{"compound": "MnFe2Si", "space_group": "P4/mmm, #123", "method": "r2SCAN", "remark": "doubtful", "ΔEf [eV per atom]": -0.23}
{"compound": "ordered Zr0.5Ti0.5GeO4", "space_group": "P2/c, #13", "system": "superlattice, 2/2 stacking", "method": "MS2", "remark": "doubtful: it includes the strain energy of another functional's geometry", "ΔEf [eV per atom]": -2.49}
{"compound": "chalcopyrite ZnSiSb2", "method": "PET-OMat-S (machine-learned potential)", "ΔEf [eV per atom]": 0.04}
{"compound": "SnAt2", "system": "sheet", "method": "rVV10", "ΔEf [eV per atom]": -0.48}
{"compound": "HgZn2SeTe2", "space_group": "C222, #21", "method": "optB88-vdW", "remark": "doubtful: it includes the strain energy of another functional's geometry", "ΔEf [eV per atom]": -0.26}
{"compound": "HfInN2", "space_group": "P4/nmm, #129", "system": "superlattice, 2/2 stacking", "method": "HSE06", "remark": "doubtful: it includes the strain energy of another functional's geometry", "ΔEf [eV per atom]": -0.66}
{"compound": "Sr3Ca3Sn2O", "space_group": "P-3m1, #164", "system": "superlattice, 2/2 stacking", "method": "r2SCAN", "ΔEf [eV per atom]": -1.14}
{"compound": "Hf2ZrScNb4", "space_group": "Cmm2", "system": "2 + 2 superlattice", "method": "PBEsol", "ΔEf [eV per atom]": 0.10}